DFT results

Within transition-state theory on RPBE with r2SCAN+rVV10's prefactor, a single Al adatom on Au(111) under 3% of biaxial tension (remark: not checked against measurements; the search for paths was incomplete; the adatom is metastable, as it's lower once it enters or rearranges the surface; a saddle lies slightly off the traced path; the prefactor is assumed, and may be tenfold off; only a scale, as the barrier is under 3 kT) is found to have an adatom-surface atom exchange rate per path at 25 °C of 4.3e+12 s⁻¹, an adatom-surface atom exchange rate per path at 100 °C of 4.5e+12 s⁻¹, an adatom-surface atom exchange rate per path at 250 °C of 4.8e+12 s⁻¹ and an adatom-surface atom exchange rate per path at 400 °C of 5e+12 s⁻¹. a lone Nb ad-atom on Al(100) was studied in transition-state theory on PBEsol (remark: the same calculation in r2SCAN+rVV10 missed its lab check on barriers; the adatom is metastable, as it's lower once it enters or rearranges the surface; functionals disagree on its spin; the prefactor is assumed, and may be tenfold off; only a scale, as the barrier is under 3 kT), where its adatom-surface atom exchange rate per path at 400 °C equals 1.2e+12 s⁻¹. a single Au adatom on Cu(100) under 3% of biaxial compression was studied in transition-state theory on PBEsol with r2SCAN+rVV10's prefactor (remark: not checked against measurements; the prefactor is assumed, and may be tenfold off), where its adatom-surface atom exchange rate per path at 25 °C equals 2e-07 s⁻¹, its adatom-surface atom exchange rate per path at 100 °C equals 0.0013 s⁻¹, its adatom-surface atom exchange rate per path at 250 °C equals 29 s⁻¹ and its adatom-surface atom exchange rate per path at 400 °C equals 7500 s⁻¹. Within transition-state theory on RPBE with r2SCAN+rVV10's prefactor, a lone Os ad-atom on Ir(100) (remark: the same calculation in r2SCAN+rVV10 missed its lab check on barriers; the prefactor is assumed, and may be tenfold off) is found to have an adatom-surface atom exchange rate per path at 25 °C of 9500 s⁻¹, an adatom-surface atom exchange rate per path at 100 °C of 450000 s⁻¹, an adatom-surface atom exchange rate per path at 250 °C of 3.7e+07 s⁻¹ and an adatom-surface atom exchange rate per path at 400 °C of 4.2e+08 s⁻¹. Within transition-state theory on RPBE with PBEsol's prefactor, a single adatom of Co on Mo(110) with one quarter of its top-layer sites taken by Cr (remark: not checked against measurements; functionals disagree on its spin; the added element's arrangement is assumed; the prefactor is assumed, and may be tenfold off) is found to have an adatom-surface atom exchange rate per path at 25 °C of 2.1e-12 s⁻¹, an adatom-surface atom exchange rate per path at 100 °C of 1.4e-07 s⁻¹, an adatom-surface atom exchange rate per path at 250 °C of 0.045 s⁻¹ and an adatom-surface atom exchange rate per path at 400 °C of 51 s⁻¹.